Simulation summary

We ran transition-state theory on r²SCAN+rVV10 on a Ta adatom on Mo(211) (remark: this method missed its lab check on barriers; the slab's magnetism may be an artefact) and found that its rate per path of hopping in the easiest direction (25 °C) is 2500 s⁻¹, its rate per path of hopping in the easiest direction (100 °C) is 150000 s⁻¹, its rate per path of hopping in the easiest direction (250 °C) is 1.7e+07 s⁻¹ and its rate per path of hopping in the easiest direction (400 °C) is 2.2e+08 s⁻¹. When Zn₂SnO₄ (P₄₁₂₂) doped with 1.5×10^21 cm^-3 Mo on Sn sites (12.5% substitution) (periodic charge-neutral doping, pristine r2SCAN lattice constants, SOC not included) is calculated with HSE06 on r²SCAN geometries (remark: not checked against measurements), the computed mean energy of the majority-spin Mo d level in the gap (above the valence band edge) is 1.79 eV, the computed bottom of the majority-spin Mo d level in the gap (above the valence band edge) is 1.70 eV, the computed top of the majority-spin Mo d level in the gap (above the valence band edge) is 1.88 eV, the filling of the majority-spin Mo d level in the gap is 100 % and the share on Mo of the majority-spin Mo d level in the gap is 71 %.